DFT results

| formula | system | method | remark | log10 of the uptake rate on TiN(100) over that on Al2O3 (150 °C) |
|---|---|---|---|---|
| bare TiN(100) versus amorphous Al2O3 with 7.2 OH per nm² | initial uptake of bis(tert-butylimido)bis(dimethylamido)molybdenum after the inhibitor (dimethylamino)trimethylsilane (100 Pa; a full layer wherever it stays), precursor at 10 Pa | transition-state theory on optB88-vdW//r2SCAN+rVV10 (no better than guessing on published processes) | r2SCAN+rVV10 missed its lab check on sticking probabilities; first steps on ideal surfaces, not a film's selectivity; one patch of a glass that a learned potential made; the slab has a lower form; this approach missed its lab check on selectivity | 23.3 |